{"formula": "Ir(C2H4)2(acac) adsorbed on Ir(211) precovered with 4.4 Al per nm²", "case": "1.82 nm² cell, acac: acetylacetonate", "xc": "optB88-vdW//rev-vdW-DF2", "remark": "the same calculation in rev-vdW-DF2 missed its lab check on clean surfaces; an adsorbed state may be short-lived", "adsorption energy E_ads (negative = bound) [eV]": -2.92}
{"formula": "a Si vacancy near the interface of HfO2/SiO2 on Si0.75Ge0.25(001) strained to Si", "case": "7.3 Å into the Si0.75Ge0.25 from interface 1, the upper (001) face of Si0.75Ge0.25 against SiO2, at a site bonded to 2 Ge + 2 Si", "xc": "HISS", "remark": "one site in one model; shallow levels aren't counted; a nearby site is lower; a lower state of another sort isn't counted; a charge may be bound only by the small cell", "q(EF = E_VBM), Si0.75Ge0.25 [e]": 1, "charge state with the lowest formation energy for EF at the CBM of Si0.75Ge0.25 [e]": -4}
{"formula": "bare Si(100) slab with p(2×2) dimer buckling", "case": "surface Si atom (bonded to 3 Si, and to F of the adsorbate; 0.3 Å below the adsorbate-free surface's top heavy atom; one of 2 alike) beside reacted XeF2 (split into Xe (with no bond to the surface) and 2 × F (on Si)), surface coverage 0.85 nm⁻²", "xc": "PBEsol ΔSCF on r²SCAN+rVV10 geometries", "remark": "its lab check passed, but had no case like this; other products may be lower", "Si 2p3/2 core ionization energy (relative to the vacuum level of the surface with no adsorbate, calibrated using one experimental peak) [eV]": 105.26, "Si 2p3/2 relative binding energy (substrate line set to zero) [eV]": 0.92}
{"formula": "β-Si3N4(0001) with 6.0 NH2 and 6.0 NH per nm²", "case": "band of the C-H stretch of CH3 bonded to N (the 2nd highest in wavenumber of 4 such; one mode per cell) at the reacting site after the step N-H* + Hf(NEtMe)4 → N-Hf(NEtMe)3* + HNEtMe, 1.5 nm² cell", "xc": "DFT (PBEsol)", "remark": "such values missed their lab check in r2SCAN+rVV10; the product may have lower forms", "harmonic frequency [cm-1]": 2997}